Simulation summary

Formula, Space group, System, Theory, Result
SrMgSn₂Se₄, Cmmm, +3% biaxial strain parallel to (100), r2SCAN, lattice parameter a 8.264 Å; b-axis length 12.26 Å; lattice constant c 4.337 Å; mass density 5.029 g/cm3; mean nearest-neighbour distance 2.947 Å; smallest first-neighbour distance of tin 2.999 Å
Co₃Au₃Sn₂, Pm, -, PBEsol, lattice parameter a 5.331 Å; b-axis length 4.256 Å; lattice constant c 5.490 Å; mass density 13.40 g/cm3; mean nearest-neighbour distance 2.608 Å; β (conventional cell) 91.37 degrees